* bare m-HfO2(-111) surface, surface Hf atom (bonded to 6 O, and to N of the adsorbate; 1.3 Å below the adsorbate-free surface's top heavy atom) beside intact adsorbed pyridine, coverage 0.76 × 10¹⁴ cm⁻²: r²SCAN ΔSCF on r²SCAN+rVV10 geometries (remark: its lab check passed, but had no case like this; its calibration, in a metal, may not carry over; less sure for a transition metal in a compound) Hf 4f7/2 binding energy (referenced to the vacuum level of the adsorbate-free surface, calibrated to one measured line) 21.60 eV